Simulation summary

| formula | symmetry | theory | result |
|---|---|---|---|
| LaAl$_2$Si$_2$ | P-3m1 | r²SCAN, with independent particles | 193 nm k value of the film 2.43; 193 nm refractive index (RI) of the film 0.89; layer thickness d (OD = 3, λ = 193 nm) 47 nm |
| TcCoSi$_4$ | I4/mcm | r²SCAN, with independent particles | 193 nm k value of the film 3.22; 193 nm refractive index (RI) of the film 2.14; layer thickness d (OD = 3, λ = 193 nm) 32 nm |
| In$_2$Pb$_3$Bi$_2$ | Pnnm | r²SCAN+rVV10, with independent particles | 193 nm k value of the film 1.86; 193 nm refractive index (RI) of the film 0.53; layer thickness d (OD = 3, λ = 193 nm) 63 nm |
| ScSiH | Cmcm | r²SCAN, with independent particles | 193 nm k value of the film 2.38; 193 nm refractive index (RI) of the film 1.43 |
| V$_6$Mo$_5$Ir | Immm | r²SCAN, with independent particles | 193 nm k value of the film 2.91; 193 nm refractive index (RI) of the film 0.90; layer thickness d (OD = 3, λ = 193 nm) 38 nm |
| chalcopyrite-type BeSiP$_2$ | - | r²SCAN with the gap of HSE06, with independent particles | 193 nm k value of the film 3.18; 193 nm refractive index (RI) of the film 2.22 |
| Nb$_3$O | R-3c | r²SCAN, with independent particles | 193 nm k value of the film 2.56; 193 nm refractive index (RI) of the film 1.07; layer thickness d (OD = 3, λ = 193 nm) 43 nm |
| Li4CaZn2 | Cmmm | r²SCAN, with independent particles | 193 nm k value of the film 1.15; 193 nm refractive index (RI) of the film 0.69 |
| La3Ga5O12 | Ia-3d | r²SCAN with the gap of HSE06, with independent particles | 193 nm k value of the film 0.25; 193 nm refractive index (RI) of the film 2.40 |
| GdCdGa | P-62m | r²SCAN, with independent particles | 193 nm k value of the film 2.07; 193 nm refractive index (RI) of the film 1.11 |
| CuIn3As2Se2 | P-4m2 | r²SCAN+rVV10, with independent particles | 193 nm k value of the film 2.01; 193 nm refractive index (RI) of the film 1.44; layer thickness d (OD = 3, λ = 193 nm) 54 nm |
| MnRu | Pm-3m | r²SCAN, with independent particles | 193 nm k value of the film 2.45; 193 nm refractive index (RI) of the film 0.88; layer thickness d (OD = 3, λ = 193 nm) 46 nm |